Within HISS, MoBr4 (molybdenum tetrabromide) (C2/m, No. 12) (uniaxial ε_[001] = +1.6%, ε_⊥ = 0) is found to have a magnetic moment of 0.20 μB per atom.
Pb4SSeTe2 (I4/mmm, No. 139) was studied in DFT-HSE06, where its calculated band-gap energy equals 0.70 eV.
Within AM05, Mg3Y2CuAu (C2, No. 5) (atomic ordering with C2 symmetry) (remark: doubtful: it includes the strain energy of another functional's geometry) is found to have a ΔE_f of -0.31 eV per atom.
Sr2ScTaO6 (P4/mmm, No. 123) was studied in DFT-PBEsol, where its incompressibility equals 166 GPa.
SrCa4Mg (P4/mmm) was studied in DFT (LDA), where its cell volume per atom equals 36.9 Å3/atom.
Mo5Ru3Ni2 (Cm, No. 8) (at 10 GPa) was studied in HSE12s, where its cell volume per atom equals 13.2 Å3/atom.
Ti2FeIr2PdZnGa (I212121, No. 24) (uniaxial strain ε = -1.2% along [100]) was studied in DFT-HSE06, where its magnetic moment equals 0.22 μB per atom.
CuBGe4N4 (P-43m, No. 215) was studied in PET-MAD-S 1.6+D3(BJ) (machine-learned potential), where its c11 equals 53.54 GPa, its c12 equals 53.93 GPa and its c44 equals -7.89 GPa.
Cu3AuS2 (R32, No. 155) was studied in DFT-PBEsol, where its electron effective mass m* equals 0.58 m_e.
Sb3TeS2 (P-3m1, No. 164) was studied in HSE06+D3(BJ) (remark: doubtful: it includes the strain energy of another functional's geometry), where its ΔE_f equals -0.17 eV per atom.
Hg4As3P5 (P1, No. 1) was studied in DFT-PBEsol, where its ΔE_f equals 0.04 eV per atom.
Within DFT-PBEsol, hexagonal tricobalt nitride (+0.8% equibiaxial strain in (10-10)) is found to have a mean density of states in a window of roughly ±0.2 eV centred on E_F of 1.208 states/eV per atom, a degree of spin polarisation around E_F of -44.82 %, a largest single-site spin moment (m_max) of 0.860 Bohr magnetons, a ΔE vs. the undeformed cell of 1.459 meV atom⁻¹ and an avg. in-plane stress (+ = tension) of 3.080 GPa.
A two-dimensional crystal of Ge2Bi2Te5 was studied in TASK, where its EA equals 3.83 eV.
Within DD-r²SCANH, AuAlS2 (P42/m) is found to have a calculated E_g^dir of 5.711 eV.
Within DFT-r2SCAN, Mg3SSe2 (Immm) is found to have a lattice parameter a of 3.797 angstrom, a cell length b of 5.380 angstrom, a c-axis lattice parameter of 11.41 angstrom, a density of 3.746 g/cc and a mean distance to the closest neighbouring atom of 2.655 angstrom.
Within DFT-HSE06, Ag2Sb2SeS5 (Cm, No. 8) is found to have a calculated band-gap energy of 0.00 eV.
IrPd2 (I4/mmm, No. 139) (at 12 GPa) was studied in PBEsol+DMFT, where its largest lasting magnetic moment of any d shell in the paramagnetic regime equals 0.054 Bohr magnetons, its largest instantaneous d-shell magnetic moment equals 0.768 Bohr magnetons and its mass enhancement factor equals 1.055.
MnIrCoAl (P4/nmm, No. 129) was studied in DFT-PBEsol (remark: doubtful), where its spin-orbit-induced magnetic anisotropy energy (positive for an easy axis) equals 0.276 meV atom⁻¹ and its E_MCA/V (easy axis positive) equals 3.535 MJ/m³.
As4Te3 (R-3m, No. 166) ((0001) plane strained biaxially by +1.6%, remaining dimensions unchanged) was studied in DFT-r2SCAN, where its mean density of states in a window of roughly ±0.2 eV centred on E_F equals 0.059 states/eV per atom, its ΔE vs. the undeformed cell equals 5.256 meV atom⁻¹ and its avg. in-plane stress (+ = tension) equals 1.973 GPa.
Ta3NbRu4 (I4/mmm, No. 139) (uniaxial strain ε = +0.8% along [110]) was studied in DFT-PBEsol, where its mean density of states in a window of roughly ±0.2 eV centred on E_F equals 0.821 states/eV per atom, its ΔE vs. the undeformed cell equals 1.039 meV atom⁻¹ and its uniaxial normal stress (compression negative) equals 2.535 GPa.
C12H14N4O6Hg (P-1) was studied in HSE06+D3(BJ), where its calculated band-gap energy equals 3.64 eV.
Within DFT-PBEsol, NbTiCSi (R3m, No. 160) is found to have a mean density of states in a window of roughly ±0.2 eV centred on E_F of 0.595 states/eV per atom and a Fermi-surface average of v_F of 4.227 10⁵ m/s.
Within HSE06+D3, BF2 (P21/c, No. 14) (at 0.5 GPa) is found to have a calculated band-gap energy of 6.81 eV.
Within DFT-r2SCAN, MnSeO4 (Cmcm) (-1.5% biaxial strain in the (001) plane) is found to have a longest O–neighbour distance in the first coordination sphere of 1.676 angstrom and a (001) out-of-plane strain of 1.726 %.